Calculated properties

near-interface Ge dangling bond backed by three Ge, HfO2 on Ge(001), d = 0.6 Å into Ge, interface 2: lower Ge(001)/HfO2
functional: hybrid DFT (HSE06)
remark: one site in one model; this method missed its lab check
73Ge isotropic hyperfine interaction at the main spin-bearing atom, charge state 0: -128.8 MHz

near-interface Ge dangling bond backed by three Ge, GeO2 on Ge(001), 0.8 Å deep in Ge, measured from interface 1
functional: hybrid DFT (HSE06)
remark: one site in one model; this method missed its lab check
73Ge isotropic hyperfine interaction at the main spin-bearing atom, charge state 0: -139.7 MHz